1. CsSr4 (space group R-3m): PET-OMAD-S (machine-learned potential) heat of formation 0.1 eV/atom
2. ordered Si$_{0.5}$Ge$_{0.5}$ (space group P6$_{3}$/mmc): MS2 (remark: doubtful: it includes the strain energy of another functional's geometry) heat of formation 0.5 eV/atom
3. orthorhombic ZrTaGe2 (space group Immm, No. 71): GGA-PBE heat of formation -0.3 eV/atom
4. cadmium lead sulfide (CdPb$_{5}$S$_{6}$) (space group Cmm2): PET-OMat-S (machine-learned potential) (remark: doubtful: it includes the strain energy of another functional's geometry) heat of formation -0.4 eV/atom
5. indium gallium aluminum phosphide (InGa$_{2}$AlP$_{4}$) (space group Cm): SevenNet-0 (machine-learned potential) heat of formation -0.4 eV/atom
6. GeSi$_{3}$C$_{3}$Sn (space group P3m1): GGA-PBE heat of formation 0.4 eV/atom
7. In5NP2As2 (space group R3m): r²SCAN heat of formation -0.2 eV/atom
8. PbCr$_{2}$GeI$_{2}$, atomically thin sheet: SevenNet-l3i5 (machine-learned potential) heat of formation 0.1 eV/atom
9. yttrium scandium indium nitride (YScIn$_{2}$N$_{4}$) (space group P1): GGA-PBE heat of formation -0.7 eV/atom
10. GeSi$_{2}$O$_{6}$ (space group C222): GGA-PBEsol heat of formation -2.4 eV/atom
11. sodium indium fluoride (NaInF$_{4}$) (space group R-3m): rev-vdW-DF2 heat of formation -2.6 eV/atom
12. HfZr$_{2}$Ni$_{3}$ intermetallic (space group Amm2): PET-OMat-S (machine-learned potential) heat of formation -0.5 eV/atom
13. iridium palladium silicide (IrPdSi$_{2}$) (space group Pmn2$_{1}$): LDA (remark: doubtful: it includes the strain energy of another functional's geometry) heat of formation -0.7 eV/atom
14. europium nickel germanide (Eu$_{2}$Ni$_{3}$Ge$_{2}$) (space group Pmma): PBE+U heat of formation -0.5 eV/atom
15. NbZrTiO6 (space group P3m1): SevenNet-0 (machine-learned potential) heat of formation -2.8 eV/atom
16. GaInNSb (space group R3m): PET-MAD-S 1.6 (machine-learned potential) (remark: doubtful: it includes the strain energy of another functional's geometry) heat of formation -0.1 eV/atom